| crystal | case | method | remark | result |
|---|---|---|---|---|
| buckled-dimer Si0.5Ge0.5(100)p(2×2) surface without adsorbates | Cl atom (bonded to Si of the surface; one of 2 alike) of reacted Cl2 (split into 2 × Cl (on Si)), coverage 0.82 per nm² | PBEsol ΔSCF on r2SCAN+rVV10 geometries | not checked against measurements; one random arrangement of the alloy; other products may be lower | ΔBE(Cl 2p3/2) vs. Cl bonded to Cl in Cl2(g) -4.33 eV |
| fluorinated α-Al2O3(1-102) with 8.2 terminal F and 8.2 μ-F per square nanometre | Cl atom (bonded to Al of the surface) of reacted HfCl4 (split into Cl3Hf (on F) and Cl (on Al)), coverage 0.82 per nm² | r2SCAN ΔSCF on r2SCAN+rVV10 geometries | not checked against measurements; the surface is metastable, as it has a lower form; other products may be lower | Cl 2p3/2 XPS chemical shift referenced to the Cl atom bonded to Hf in the free HfCl4 molecule 1.72 eV; initial-state component of the Cl 2p3/2 binding energy shift with respect to Cl bound to Hf in gaseous HfCl4 1.92 eV; final-state contribution to the Cl 2p3/2 core-level shift relative to Cl bonded to Hf in gas-phase HfCl4 -0.20 eV |
| clean (-111) face of HfO2 in the monoclinic phase | Cl atom (bonded to Ta, and to Hf of the surface; one of 2 alike) of intact adsorbed TaCl5, coverage 0.76 per nm² | r2SCAN ΔSCF on r2SCAN+rVV10 geometries | not checked against measurements | core-level Cl 2p3/2 binding-energy shift relative to Cl bonded to Ta in gaseous TaCl5, a mean over 5 such atoms -1.99 eV; initial-state contribution to the Cl 2p3/2 core-level shift relative to Cl bonded to Ta in gaseous TaCl5, a mean over 5 such atoms -0.92 eV; ΔBE_final(Cl 2p3/2) vs. Cl bonded to Ta in gas-phase TaCl5, averaged over 5 atoms of this kind -1.07 eV |
| clean Si-Co-Si trilayer-terminated CoSi2(111) | Cl atom (in Cl5W; bonded to W; Cl-W 2.37 Å) of reacted WCl6 (split into Cl5W (on Co and Si) and Cl (on Si)), coverage 0.91 per nm² | RPBE ΔSCF on r2SCAN+rVV10 geometries | not checked against measurements; other products may be lower; a charge-transfer final state, so the main line may lie higher | Cl 2p3/2 BE shift (after adding the work function of the surface without adsorbates, reference: Cl attached to W in WCl6 vapor) -3.13 eV |